Computed values

* WSeTe, 2D sheet: LDA work function 4.84 eV
* CuMgCl4, 2D sheet: PBE work function 6.81 eV
* ZrSnS2Se2, sheet, -1% biaxial strain in its plane: RPBE (remark: doubtful) work function 6.07 eV
* gold difluoride (AuF2), 2D sheet: r²SCAN work function 6.29 eV